Calculated properties

An O atom (bonded to 1 In, 1 Ga and 2 Zn; 3.43 Å from the defect) at an O vacancy holding one H (charge -1; as H on metal; the missing O was bonded to 1 Ga and 2 Zn; nearest metals Zn at 1.3 Å, Zn at 1.6 Å, Ga at 1.7 Å, In at 3.1 Å and Zn at 3.5 Å) in low-density amorphous InGaZnO4 (5.24 g/cm³) was studied in DFT-r2SCAN (remark: such values missed their lab check; a learned potential made the glass; metals trap two of the electrons, and in HSE06 such forms are almost never as stable as charge +1), where its oxygen-17 quadrupolar coupling C_Q equals 2.53 MHz and its asymmetry parameter of the nuclear quadrupole interaction equals 0.57.
Within DFT-r2SCAN, an O atom (bonded to 3 Ga; 2.77 Å from the defect) at an O vacancy holding one H (charge +1; as H on metal; the missing O was bonded to 1 In and 2 Ga; nearest metals Ga at 1.7 Å, In at 2.0 Å, Ga at 2.8 Å, Ga at 2.9 Å and Ga at 3.3 Å) in amorphous oxide with a metal composition of In:Ga:Zn = 2:3:1 (remark: such values missed their lab check; a learned potential made the glass) is found to have an oxygen-17 quadrupolar coupling C_Q of 5.20 MHz and an asymmetry parameter of the nuclear quadrupole interaction of 0.65.
Within r²SCAN with semicore states, an O atom (bonded to 2 In, 1 Ga and 1 Zn at 1.88 to 2.35 Å) in amorphous oxide with a metal composition of In:Ga:Zn = 4:1:1 (defect-free quenched configuration #3) (remark: such values missed their lab check; a learned potential made the glass) is found to have an oxygen-17 quadrupolar coupling C_Q of 4.69 MHz.
Within DFT-r2SCAN, an O atom (bonded to 1 In and 2 Ga; 2.80 Å from the defect) at an O vacancy holding one H (charge -1; as H on metal; the missing O was bonded to 1 Ga and 2 Zn; nearest metals Zn at 1.6 Å, Ga at 1.6 Å, Zn at 2.2 Å, Zn at 2.6 Å and In at 3.3 Å) in amorphous oxide with a metal composition of In:Ga:Zn = 2:1:1 (remark: such values missed their lab check; a learned potential made the glass; the structure isn't a minimum in HSE06; it may ionize in a larger cell; metals trap two of the electrons, and in HSE06 such forms are almost never as stable as charge +1) is found to have an oxygen-17 quadrupolar coupling C_Q of 5.28 MHz and an asymmetry parameter of the nuclear quadrupole interaction of 0.18.
An O atom (bonded to 2 In, 1 Ga and 1 Zn at 2.03 to 2.18 Å) in amorphous oxide with a metal composition of In:Ga:Zn = 5:1:3 (defect-free quenched configuration #3) was studied in DFT-r2SCAN (remark: such values missed their lab check; a learned potential made the glass), where its oxygen-17 quadrupolar coupling C_Q equals -2.43 MHz and its asymmetry parameter of the nuclear quadrupole interaction equals 0.39.